{"compound": "amorphous HfO2 (6.7 OH/nm²) after the reaction Ru(dmbd)(CO)3 → Ru(dmbd)(CO)2* + CO", "system": "reaction Ru(dmbd)(CO)2* + H2 → Ru(dmbd)(CO)2(H2) (which leaves the surface), 1.19 nm² cell, gas at 10 Pa", "method": "transition-state theory on rev-vdW-DF2//r2SCAN+rVV10", "remark": "not checked against measurements; one patch of a glass that a learned potential made; the precursor's own reaction is doubtful", "log10 of the net rate per site in s⁻¹, ignoring competing reactions (150 °C)": -3.1, "log10 of the net rate per site in s⁻¹, ignoring competing reactions (250 °C)": -1.7, "log10 of the net rate per site in s⁻¹, ignoring competing reactions (350 °C)": -0.7, "log10 of the net rate per site in s⁻¹, ignoring competing reactions (450 °C)": 0.0}